Computed values

Q: What does ωB97X-D3(BJ) give for an intermediate complex in the gas-phase insertion reaction of RhH(CO)4 with SiH2 forming Rh(SiH3)(CO)4 (in the singlet state, with the new bonds and those yet to be cleaved)?
A: The entropy relative to the separated reactants at 298 K and 1 bar is -131.7 J/(mol K) and the sum of Hirshfeld atomic charges Σq over the fragment from reactant 1 is 0.23 e.